Calculated properties

| crystal | symmetry | functional | volume [Å³/atom] |
|---|---|---|---|
| orthorhombic Li3Ca2SbO6 | Fddd, orthorhombic | r²SCAN | 12 |
| tetragonal Hf4NiIr | I422, tetragonal | r²SCAN | 19 |
| Pd6Ag3Sb | C2/m | r²SCAN | 16 |
| orthorhombic Sc3Ni2Zn3 | Cmcm, orthorhombic | r²SCAN | 17 |